Simulation summary

We ran r²SCAN+D3(BJ) on Se2S (P1, #1) and found that its lattice parameter a is 5.599 angstrom, its b is 5.685 angstrom and its length of lattice vector c is 5.724 angstrom.
When Au2Ag7 (P-31m) is calculated with PET-OMat-S (machine-learned potential), the bulk modulus B is 96 GPa.
We ran OFR2 on Na on the Sr site in SrIrRh2Ga4 (R-3m, #166) (1 of 4 replaced) and found that its electronic density of states near the Fermi level (within about 0.4 eV) is 0.373 states/eV per atom.
When Ni2Al5 (C2/c, #15) is calculated with PET-OMat-S (machine-learned potential), the formation enthalpy is -0.41 eV atom⁻¹.
When CsK2InBr4 (I4/mmm, #139) is calculated with HSEsol, the volume is 38.5 Å³ per atom.
We ran DFT (LDA) on Ir2Cu2SO5 (Cm, #8) (remark: doubtful: it includes the strain energy of another functional's geometry) and found that its ΔE_mix vs. C2/m IrCuO3 and C2/m IrCuS3 is 61.75 meV atom⁻¹.
We ran DFT-HSE06 on the (10-10) surface plane of Zn3S2Te (P6_3mc, #186) (thickness t = 6.8 Å) and found that its calculated direct band gap is 1.520 eV.
When a neutral Au-on-Se antisite in Cs5AuO2Se (P4/mmm) (36-atom cell) is calculated with r²SCAN+D4, the total spin moment per cell is 1 Bohr magnetons and the maximum atom-resolved spin moment is 0.062 Bohr magnetons.
When the (11-20) surface plane of Y2PtTe (R3m, #160) (thickness t = 12.4 Å) is calculated with DFT-HSE06, the electronic density of states near the Fermi level (within about 0.2 eV) is 0.261 states/eV per atom.
When the (10-10) surface plane of Rb2LiCrBr6 (P-3m1, #164) (thickness t = 12.6 Å) is calculated with DFT (LDA), the maximum atom-resolved spin moment is 2.888 Bohr magnetons.
We ran vdW-DF3-opt2 on the (100) surface plane of IrPt (P4/nmm, #129) (thickness t = 5.5 Å) and found that its WF is 5.81 eV.
When TiMo5Al2 (P-4m2) is calculated with r²SCAN+SOC, the electronic density of states near the Fermi level (within about 0.4 eV) is 0.588 states/eV per atom.